We ran r2SCAN+rVV10 on Fe3Ni4 in R3 and found that its spin polarisation near the Fermi level is -66.64 % and its largest spin moment on one atom is 3.021 μB.
When TiGaInScO6 in R3, #146 (in the unit cell of ScInGaCrO6) is calculated with r2SCAN, the spin polarisation near the Fermi level is 95.65 % and the largest spin moment on one atom is 0.721 μB.
When MnCu4Hg5 in P4/mmm is calculated with MS-PBEl (remark: doubtful), the spin polarisation near the Fermi level is -10.77 %.
When AlCuPtRu in F-43m, #216 is calculated with MVS (remark: doubtful), the spin polarisation near the Fermi level is -51.12 % and the largest spin moment on one atom is 0.784 μB.
We ran PBEsol on TaEuSe4 in C2/c, #15 and found that its spin polarisation near the Fermi level is 80.31 % and its largest spin moment on one atom is 6.370 μB.
When NiAgPd2Au2 in P3m1 is calculated with WC (remark: doubtful), the spin polarisation near the Fermi level is -45.29 %.
We ran PBEsol on NiCoV2Si2 in P-4m2, #115 (+1% equibiaxial strain in (001)) (remark: doubtful) and found that its spin polarisation near the Fermi level is 25.82 %.
We ran PBEsol on Eu4Sb2O in I4/mmm, #139 (+1.6% equibiaxial strain in (001)) and found that its spin polarisation near the Fermi level is 98.40 %, its largest spin moment on one atom is 6.638 μB, its energy relative to the unstrained cell is 4.445 meV/atom and its mean in-plane stress, positive in tension is 1.780 GPa.